Simulation summary

cubic Cu6BiO8 (copper bismuth oxide) [Fm-3m, No. 225], O_i× center, 30-atom cell, from the pure elements
functional: DFT (PBEsol)
formation enthalpy: 0.7 eV

tetragonal Mg6CuGaO8 (magnesium copper gallium oxide) [P4/mmm, No. 123], Cu_Mg× center (site 1 of 3), 32-atom cell, from the pure elements
functional: DFT (PBEsol)
formation enthalpy: 4.2 eV

trigonal HfPtPd2Te8 (hafnium platinum palladium telluride) [P3m1, No. 156], Te_i× center, 36-atom cell, from the pure elements
functional: DFT (PBEsol)
formation enthalpy: 1.6 eV

Ca2MgPt7P3 [I-4m2], neutral Pt vacancy (site 4 of 4), 26-atom cell, from the pure elements
functional: HSE06 hybrid DFT
remark: doubtful: it includes the strain energy of another functional's geometry
formation enthalpy: 2.2 eV

orthorhombic Ta2TiC3 (tantalum titanium carbide) [Pmmm, No. 47], Ti_Ta× center (site 2 of 3), 48-atom cell, from the pure elements
functional: PET-MAD-S 1.6 (machine-learned potential)
formation enthalpy: -0.7 eV

hexagonal intermetallic Sr5Al6 [P-6m2, No. 187], V_Sr× center (5-fold site), 33-atom cell, Al-rich
functional: PET-OMAD-S (machine-learned potential)
formation enthalpy: 1.7 eV

tetragonal PdRh2S4 (palladium rhodium sulfide) [I4_1/amd, No. 141], S_Rh× center, 28-atom cell, from the pure elements
functional: PET-MAD-S 1.6 (machine-learned potential)
formation enthalpy: 2.7 eV

trigonal intermetallic Mg6Ag2Ga [P-3m1, No. 164], Ga_Ag× center, 36-atom cell, from the pure elements
functional: AM05
remark: doubtful: it includes the strain energy of another functional's geometry
formation enthalpy: 0.3 eV

rhombohedral NaIrPb2O6 (sodium iridium lead oxide) [R3, No. 146], H_i× center, 40-atom cell, from the pure elements
functional: r2SCAN+SOC
remark: doubtful: it includes the strain energy of another functional's geometry
formation enthalpy: -0.8 eV

orthorhombic intermetallic PdAu4In2 [Cmmm, No. 65], In_Au× center (site 2 of 2), 28-atom cell, from the pure elements
functional: r2SCAN+SOC
remark: doubtful: it includes the strain energy of another functional's geometry
formation enthalpy: 0.1 eV

monoclinic WMo3S2Te6 [Cm, No. 8], V_S× center (next to 3 Mo), 24-atom cell, from the pure elements
functional: rev-vdW-DF2
remark: doubtful: it includes the strain energy of another functional's geometry
formation enthalpy: 3.6 eV

trigonal K3ZrTa2O9 (potassium zirconium tantalum oxide) [P-3m1, No. 164], V_K× center (site 1 of 2), 45-atom cell, from the pure elements
functional: DFT (PBEsol)
formation enthalpy: 4.7 eV